DFT results

Crystal  Space group  Method  Refractive index for 589 nm light polarised normal to the c axis  Refractive index at 589 nm for light polarized along c
trigonal CsRb3Zn2H8  P-3m1  r²SCAN shifted to the HSE06 gap  1.69  1.73